Simulation summary

## Mg5Au2 (space group #15)
r2SCAN results
C_abs/V of a small sphere in water (400–700 nm): 13 μm²/μm³
C_abs/V of a small sphere in water (700–1350 nm): 2.3 μm²/μm³

## Y2Ag7Al3 (space group #10)
r2SCAN results
C_abs/V of a small sphere in water (400–700 nm): 26 μm²/μm³
C_abs/V of a small sphere in water (700–1350 nm): 5.4 μm²/μm³

## BaYPt2P2 (space group #164)
r2SCAN results
C_abs/V of a small sphere in water (400–700 nm): 24 μm²/μm³
C_abs/V of a small sphere in water (700–1350 nm): 6.4 μm²/μm³

## Y2Ag2In (space group #127)
r2SCAN results
C_abs/V of a small sphere in water (400–700 nm): 20 μm²/μm³
C_abs/V of a small sphere in water (700–1350 nm): 6.1 μm²/μm³